{"compound": "Ca2MnSnSe4 (calcium manganese tin selenide)", "space_group": "P2/m, No. 10", "system": "neutral Ca vacancy (site 2 of 2), 32-atom simulation cell", "method": "r2SCAN meta-GGA", "remark": "doubtful", "total spin magnetic moment of the cell [μB]": 18}
{"compound": "Y6Al2N (yttrium aluminum nitride)", "space_group": "Fm-3m, No. 225", "system": "neutral N vacancy, 36-atom simulation cell", "method": "HISS", "density of states within about 0.4 eV of the Fermi energy [states/eV per atom]": 0.722}
{"compound": "Fe5Pt2PdNi2", "space_group": "Pmmm", "system": "(110) surface, 8.5 Å film", "method": "r2SCAN meta-GGA", "density of states within about 0.2 eV of the Fermi energy [states/eV per atom]": 0.657, "largest on-site spin moment [μB]": 3.317}
{"compound": "Ru6Pt intermetallic", "space_group": "R-3m, No. 166", "system": "(11-20) surface, slab thickness = 4.0 Å", "method": "r2SCAN meta-GGA", "workfunction [eV]": 4.5}
{"compound": "Fe4Ni intermetallic", "space_group": "R-3m, No. 166", "system": "(0001) surface, slab thickness = 10.0 Å", "method": "GGA-PBEsol", "remark": "doubtful", "workfunction [eV]": 5.2}
{"compound": "Hf2SnS4Se2", "space_group": "Cm, No. 8", "system": "free-standing 2D crystal, 2-layer stack", "method": "DFT-LDA", "calculated E_gap [eV]": 0.6}
{"compound": "Li3Hg2In3SeS7", "space_group": "P1, No. 1", "method": "HISS", "directionally averaged hole effective mass (harmonic mean) [m_0]": 0.555, "ΔE_mix vs. P-4 Li3Hg2In3Se8 and P-4 Li3Hg2In3S8 [meV/atom]": 5.202}
{"compound": "Rb3Na2AuSb2 (rubidium sodium gold antimonide)", "space_group": "R-3m, No. 166", "system": "(11-20) surface, slab thickness = 11.5 Å", "method": "GGA-PBEsol", "specific surface energy [J m⁻²]": 0.3}